OH-terminated α-cristobalite SiO<sub>2</sub>(101) with 4.9 OH nm⁻² as single silanols, reaction O-H* + SiI4 → O-SiI3* + HI (first ligand exchange), 1.63 nm² cell | RPBE//r2SCAN+rVV10 (remark: not checked against measurements) | energy change on reactant adsorption (adsorbed minus separated) 0.32 eV | reaction energy with reactants and products at infinite separation 0.01 eV | ΔE<sub>rxn</sub> (separated reactants → separated products, best site found) 0.08 eV | ΔE<sub>rxn</sub> from separated reactants to products still adsorbed on the surface 0.05 eV | desorption energy of the gaseous byproduct -0.04 eV
polar orthorhombic HfO<sub>2</sub> doped with 3.12% Ca (cation-site basis) with both compensating (1.56%) and uncompensated (1.56%) vacancies on the O sites, stress-free, one quasi-random Hf31CaO62 cell, single domain, axis 1 the long one and 3 along the polarization as counted from fluorite | r²SCAN (remark: not checked against measurements) | stiffness coefficient C11 369 GPa | stiffness coefficient C22 391 GPa | stiffness coefficient C33 389 GPa | stiffness coefficient C23 129 GPa | stiffness coefficient C13 111 GPa | stiffness coefficient C12 144 GPa
Al(CH3)3 adsorbed on Mo(321) precovered with 3.0 (CH3)3CN per nm², 1.67 nm² cell | rev-vdW-DF2 (remark: it may split as it lands; the layer has a lower arrangement that the search missed; the search may have missed a lower arrangement of the layer) | nearest-neighbour Al_ads–Mo_surf distance 2.70 Å | nearest-neighbour C_ads–Mo_surf distance 2.35 Å | maximum Al-C bond length within the adsorbate 2.16 Å
monoclinic HfO<sub>2</sub>, Os atom occupying a Hf lattice site, charge -3, spin 1/2, about C1 symmetry, nucleus: Os with 4 O at 1.97 to 2.09 Å and 1 Hf at 2.62 Å, part of the defect and with the most spin | HSE06 (remark: transition-metal guests' couplings missed their lab check; this charge is never the stable one; the orbital term is left out, and may be large; the isotropic part lacks core polarization; in a test radical the isotropic part was over 25% off the all-electron value) | b(¹⁸⁹Os) (with A∥ = a + 2b) -74.6 MHz
InGaZnO<sub>4</sub> (amorphous, surface OH: 6.9 nm⁻²), band of the O-H stretch of hydrogen-bonded OH bonded to Ga and In (one mode per cell) at the reacting site before the step O-AlCl2* + H2O → O-AlCl(OH)* + HCl (earlier: AlCl3 monomer binds at O-H and loses Cl as HCl), 1.2 nm² cell | GGA-PBEsol (remark: not checked against measurements; one small patch, and a learned potential made the glass) | IR intensity per cell with the field normal to the surface 15 km/mol
HfSiO<sub>4</sub> (amorphous), reaction Hf-O + HBr → Hf-Br + H-O of one molecule with one Hf-O bond, at one 2.11 Å bond picked as typical, with the attacked Hf bonded to 6 O, and the leaving O to 1 Si and 2 Hf at angles of 92° and 135° to the bond | rev-vdW-DF2 on r2SCAN+rVV10 geometries (remark: barely checked against measurements; a learned potential made the glass; probably about 0.2 eV too low, to judge by coupled cluster on molecules; the search is unsure in glasses with a metal; next to no barrier is left with zero-point energy; the attacked bond doesn't fully break) | activation energy E<sub>a</sub> from the lowest-energy pre-reaction state at the bond 0.05 eV
fluorinated α-Al<sub>2</sub>O<sub>3</sub>(0001), θ(F) = 10.2 nm⁻², ligand transfer F* + Al(CH3)3 → CH3* + AlF(CH3)2, which hands CH3 to a top Al atom (originally bonded to 2 O and 2 F; already with 1 CH3 in place of as many F), 1.37 nm² cell | r2SCAN+rVV10 (remark: not checked against measurements; the starting surface has a lower form) | energy of the lowest-energy bound state located relative to the separated reactants -2.35 eV
Si(100)-(2×1), with one Cl on each dimer atom, etch step (*Si)2(*SiCl)SiCl → the surface without it + SiCl2(g) (SiCl2 leaving, with its neighbour's Cl; doped with As; As in place of a subsurface Si, two bonds from the site), 1.18 nm² cell | r2SCAN+rVV10 (remark: for the first to leave a perfect terrace; for very heavy doping, and the dopant's effect is uncertain by about 0.1 eV) | Δμ<sub>⊥</sub> per cell (outward positive, post-step minus pre-step surface, any gas product gone) -0.06 e Å
zinc-blende GaAs (F-43m), Fe in an interstitial position, charge +2, spin 2, about C3v symmetry, nucleus: As with 4 Ga at 2.51 to 2.52 Å and 1 Fe at 2.61 Å, 2.61 Å from the atom with the most spin | HSE06 (remark: the isotropic part lacks core polarization; in a test radical the isotropic part was over 25% off the all-electron value) | isotropic part of the ⁷⁵As hyperfine interaction 6.41 MHz | b(⁷⁵As) (anisotropic hf term, A∥ = a + 2b) -2.90 MHz
threefold-coordinated Ge with two Si and one Ge neighbours and an unpaired dangling bond, near SiO<sub>2</sub> on relaxed Si<sub>0.5</sub>Ge<sub>0.5</sub>(001), 0.5 Å into the Si0.5Ge0.5 from interface 2, total charge 0, reaction: Ge-H + H2O → Ge-OH + H2 | r²SCAN (remark: one path at one site in one model; the products have a lower arrangement; not checked against measurements) | final-state energy relative to the isolated neutral passivated site and gas-phase H<sub>2</sub>O 0.83 eV
gaseous RuO2H2, name: dihydridodioxoruthenium | binary-encounter-Bethe (BEB) theory on G0W0 levels//ωB97X-D3(BJ) (remark: not checked against measurements) | maximum total EI cross section 8.59 Å² | electron kinetic energy at the ionisation cross-section peak (E<sub>peak</sub>) 90 eV
monoclinic HfO2(001) between Ti3AlC(001) electrodes, added N atom (bonded to 6 Ti at 2.00 to 2.08 Å; 2.1 Å into the electrode from the electrode's outer plane) at N on C's site (2.1 Å into the electrode from the electrode's outer plane) in a stack | r2SCAN ΔSCF (remark: atoms' shifts narrowly missed their lab check; one small model of the interface; the stack's own moments are left out) | N 1s CEBE (zero at E<sub>F</sub>, scale calibrated to one measured line) 397.24 eV